First-principles data

HfAuMg<sub>2</sub> (space group F-43m) by GGA-PBEsol -> density of states within about 0.2 eV of the Fermi energy 0.458 states/eV per atom
Nb<sub>4</sub>GaC<sub>2</sub>P (space group P-6m2) by SCAN -> density of states within about 0.2 eV of the Fermi energy 0.363 states/eV per atom
Nb3CuN (space group Pm-3m) by HSE06 hybrid DFT -> density of states within about 0.2 eV of the Fermi energy 0.712 states/eV per atom
WIrGe (space group F-43m) by GGA-PBEsol -> density of states within about 0.2 eV of the Fermi energy 0.762 states/eV per atom, mean magnitude of the group velocity on the Fermi surface 3.620 10⁵ m/s, Hill-averaged shear modulus G<sub>H</sub> 56.44 GPa, aggregate Young's modulus Y (VRH) 156.6 GPa, C<sub>11</sub> 285.2 GPa, C<sub>12</sub> 206.0 GPa
NbVW (space group P-3m1), under +1.8% shear between [0001] and [1-100] by HISS (remark: doubtful: it relaxed to a cell whose proportions differ from the given one's by over 8%) -> density of states within about 0.2 eV of the Fermi energy 0.761 states/eV per atom, ΔE vs. the undeformed cell 1.202 meV atom⁻¹, shear component of the stress tensor 1.260 GPa
Sc2TiInO (space group P4/mmm), in the Sc2TiAlO lattice by r2SCAN meta-GGA -> density of states within about 0.2 eV of the Fermi energy 0.652 states/eV per atom, spin polarization P close to the Fermi level 10.32 %, maximum local spin moment 0.646 μ_B
V<sub>2</sub>MoCr (space group Fm-3m), uniaxial strain ∥ [110]: +1.5%, transverse dimensions constant by r2SCAN meta-GGA -> density of states within about 0.2 eV of the Fermi energy 0.867 states/eV per atom, mean magnitude of the group velocity on the Fermi surface 4.970 10⁵ m/s
WMoRu<sub>4</sub>Ir<sub>2</sub> (space group Amm2) by r2SCAN meta-GGA -> density of states within about 0.2 eV of the Fermi energy 0.597 states/eV per atom
Nb2HfC3 (space group Immm), on the lattice of Nb2TiC3 by DFT-LDA -> density of states within about 0.2 eV of the Fermi energy 0.295 states/eV per atom
SrScPt<sub>2</sub>Zn (space group I-4m2) by r2SCAN+SOC -> density of states within about 0.2 eV of the Fermi energy 0.496 states/eV per atom
Hf<sub>4</sub>SbC<sub>2</sub>As (space group P-6m2) by r2SCAN-L -> density of states within about 0.2 eV of the Fermi energy 0.511 states/eV per atom
Lu<sub>2</sub>AuZn (space group Pm) by r2SCAN+SOC -> density of states within about 0.2 eV of the Fermi energy 0.546 states/eV per atom, mean magnitude of the group velocity on the Fermi surface 3.792 10⁵ m/s